crystal; space group; system; theory; remark; isotropic ¹⁷O hyperfine coupling a [MHz]; axial ¹⁷O hyperfine coupling b (A∥ = a + 2b) [MHz]; quadrupole coupling eQVzz/h of ¹⁷O [MHz]; net spin on the atom (in its Voronoi cell) [electrons]
α-quartz SiO2; P3221; interstitial Na, charge 0, spin 1/2, about C1 symmetry, nucleus: O with 2 Si at 1.60 to 1.76 Å and 1 Na at 2.42 Å, 1.76 Å from the atom with the most spin; PBEsol on HSE06 geometries; this charge is never the stable one; -123; -17.0; -3.83; 0.128
monoclinic HfO2; P21/c; Mn replacing Hf (Mn_{Hf}), charge -1, spin 2, about C1 symmetry, nucleus: O with 1 Mn at 1.93 Å and 2 Hf at 2.04 to 2.05 Å, 1.93 Å from the atom with the most spin; PBEsol on HSE06 geometries; -; -1.30; 1.56; -2.81; 0.013